Compound	Space group	System	Method	Result
ordered Ga$_{0.25}$Al$_{0.75}$N	P3m1, No. 156	+3% biaxial strain in the (0001) plane	revPBE+D3(BJ)	harmonic mean of the directional hole effective masses 0.634 m₀
Ge2SSe	R-3m	at 6 GPa	r²SCAN	volume 19.3 A^3/atom